DFT results

compound	space group	case	functional	density of states N(E) averaged over approximately EF ± 0.4 eV [states/eV per atom]	spin polarization near EF [%]	total magnetization of the cell [μ_B]	largest local spin magnetic moment μ_spin [μ_B]
Co₂FeSi (cobalt iron silicide)	Fm3̄m, cubic	substitutional W on the Si site (W_{Si}), site fraction 1/8	HISS	0.169	95.56	50	3.421